compound	space group	system	functional	result	experiment
Sn₂Cu₃Ni₃	R3̄m, no. 166	-	PET-OMat-S (machine-learned potential)	lowest q = 0 optical phonon frequency ν_opt (minus sign if imaginary) 45.46 1/cm	-
TaYS₄	C2/c, no. 15	-	SevenNet-l3i5 (machine-learned potential)	lowest q = 0 optical phonon frequency ν_opt (minus sign if imaginary) 70.10 1/cm	-
Be2Ge	Fm-3m	+2.25% biaxial strain in the (110) plane	MACE-MPA-0 (machine-learned potential)	lowest q = 0 optical phonon frequency ν_opt (minus sign if imaginary) 254.8 1/cm	-
B3N2P	Imm2	+1.5% shear strain between [001] and [100]	MACE-MPA-0 (machine-learned potential)	lowest q = 0 optical phonon frequency ν_opt (minus sign if imaginary) 274.8 1/cm	-
ScGa₂N₃	P6₃mc, no. 186	-	PET-OMat-S (machine-learned potential)	lowest q = 0 optical phonon frequency ν_opt (minus sign if imaginary) 51.96 1/cm	-
Zn₂CdO₃	P6₃mc, no. 186	+2.4% uniaxial strain along [0001]	r2SCAN	lowest q = 0 optical phonon frequency ν_opt (minus sign if imaginary) 29.74 1/cm	-
B2 CsCl	-	+1.5% biaxial strain in the (111) plane, other dimensions held	PBE	lowest q = 0 optical phonon frequency ν_opt (minus sign if imaginary) 63.97 1/cm; one-third of the trace of the high-frequency dielectric tensor 2.701	unstrained CsCl (Pm-3m): electronic permittivity = 2.6 (square of refractive index)
Mn₈CN	Fm3̄m, no. 225	-	MACE-MPA-0 (machine-learned potential)	lowest q = 0 optical phonon frequency ν_opt (minus sign if imaginary) 46.00 1/cm	-
wurtzite BN	-	-1% biaxial strain in the (10-10) plane	PBE	lowest q = 0 optical phonon frequency ν_opt (minus sign if imaginary) 471.1 1/cm	-
ZnPb₂O₃	C2/m, no. 12	-	PBEsol	lowest q = 0 optical phonon frequency ν_opt (minus sign if imaginary) 41.02 1/cm; one-third of the trace of the high-frequency dielectric tensor 5.783; direction-averaged n(0) 2.405	-
ZnMgSeTe	Pmm2, no. 25	+0.5% biaxial strain in the (001) plane	PBEsol+U	lowest q = 0 optical phonon frequency ν_opt (minus sign if imaginary) 53.01 1/cm	-
PbZrO3	P4mm	+1.5% biaxial strain in the (001) plane	MACE-MPA-0 (machine-learned potential)	lowest q = 0 optical phonon frequency ν_opt (minus sign if imaginary) -70.78 1/cm	-